[r2SCAN meta-GGA] Mg4SnSiO8 in P3m1, +2% uniaxial strain along [1-100], other dimensions held: mean nearest-neighbour (NN) spacing = 1.862 Å, min. O–1NN distance = 1.648 Å, d_max from O to its first coordination shell = 2.151 Å
[r2SCAN meta-GGA] sodium hexafluorotantalate (NaTaF6) in P4_2/mcm: calculated E_g^dir = 6.852 eV
[SevenNet-l3i5 (machine-learned potential)] Y4NO3 in Pm-3m: E_form = -2.58 eV atom⁻¹
[SevenNet-0+D3(BJ) (machine-learned potential)] Hf2PdS6 in P-1 (remark: doubtful: it relaxed to a cell whose proportions differ from the given one's by over 8%): min. optical phonon freq. at Γ (imag. as negative) = 61.19 cm-1
[r2SCAN meta-GGA] high-pressure clinoenstatite (magnesium metasilicate), +1% (100) biaxial strain (remark: doubtful): harmonic mean of the directional hole effective masses = 2.779 mₑ
[r2SCAN meta-GGA] CaIn2I4 in C2/m: shear sound speed (polycrystalline) = 1.075 km/s, Debye characteristic temperature from elastic data = 102.6 K
[PET-OMAD-S (machine-learned potential)] strontium subnitride (Sr2N) in R-3m (remark: doubtful: it includes the strain energy of another functional's geometry): E_form = -0.64 eV atom⁻¹
[MACE-MPA-0 (machine-learned potential)] ordered CdSe0.125Te0.875 in R3m (remark: without LO-TO splitting): highest phonon wavenumber at q = 0 (without LO–TO splitting) = 171 cm-1
[HISS] Y2Mn2Ga2B in C2/m, +1% biaxial strain in the (100) plane (remark: doubtful: it relaxed to a cell whose proportions differ from the given one's by over 8%): average volume per atom = 17.1 Å³ per atom
[r2SCAN meta-GGA] Cd2STe in I-42d: harmonic mean of the directional hole effective masses = 0.284 mₑ
[DFT (PBEsol)] Mn6ZnSiN2 in P4/mmm: ρ_calc = 7.305 g/cc, mean nearest-neighbour (NN) spacing = 2.003 Å, lattice parameter along the a axis = 3.694 Å, lattice constant c = 7.513 Å, ⟨d⟩ from the Si site to its 12 NNs = 2.559 Å
[r2SCAN meta-GGA] ordered Sn2Ge0.5Si0.5C in Pm, P = 4 GPa: lattice parameter along the a axis = 6.381 Å, lattice parameter b = 3.827 Å, lattice constant c = 6.928 Å, ρ_calc = 5.886 g/cc, mean nearest-neighbour (NN) spacing = 2.105 Å, min. Sn–1NN distance = 2.212 Å